Simulation summary

am-SiO₂ with a surface OH concentration of 4.1 per nm², surface O atom (bonded to Si, and to Hf of the adsorbate; 0.1 Å below the adsorbate-free surface's top heavy atom) beside the adsorbed product of the step O-H* + O-Hf(OMe)3* → (O)2Hf(OMe)2* + MeOH (earlier: Hf(OMe)4 monomer binds at O-H and loses OMe as MeOH), coverage 0.69 per nm² by r²SCAN ΔSCF on r²SCAN+rVV10 geometries (remark: its lab check passed, but had no case like this; one small patch, and a learned potential made the glass; the surface is metastable, as it has a lower form; the product may have lower forms) -> core-level O 1s binding energy (from the vacuum level of the adsorbate-free surface, calibrated to one measured line) 537.10 eV, core-level O 1s binding-energy shift (relative to the substrate's own line) -1.10 eV, initial-state part of the O 1s shift (relative to the substrate's own line) -0.71 eV, final-state (screening) part of the O 1s shift (relative to the substrate's own line) -0.39 eV
hydroxylated monoclinic HfO2(-111), with 2.3 terminal OH and 2.3 bridging OH per nm², O atom (bonded to H and C; donating an H bond to O) of intact adsorbed tBuCOOH, coverage 0.76 per nm² by r²SCAN ΔSCF on r²SCAN+rVV10 geometries (remark: its lab check passed, but had no case like this; at best metastable, as a reacted form is lower) -> core-level O 1s binding energy (from the vacuum level of the adsorbate-free surface, calibrated to one measured line) 538.04 eV, core-level O 1s binding-energy shift (relative to the substrate's own line) 2.83 eV, initial-state part of the O 1s shift (relative to the substrate's own line) 1.44 eV, final-state (screening) part of the O 1s shift (relative to the substrate's own line) 1.39 eV
hydroxylated α-Al₂O₃(0001) slab carrying 15.3 bridging OH groups per square nanometer of surface, surface O atom (bonded to H and 2 Al, and to Ti of the adsorbate; donating 2 H bonds to O; level with the adsorbate-free surface's top heavy atom; one of 3 alike) beside intact adsorbed TiBr4, coverage 0.73 per nm² by r²SCAN ΔSCF on r²SCAN+rVV10 geometries (remark: its lab check passed, but had no case like this) -> core-level O 1s binding energy (from the vacuum level of the adsorbate-free surface, calibrated to one measured line) 535.98 eV, core-level O 1s binding-energy shift (relative to the substrate's own line) 1.74 eV, initial-state part of the O 1s shift (relative to the substrate's own line) 1.60 eV, final-state (screening) part of the O 1s shift (relative to the substrate's own line) 0.14 eV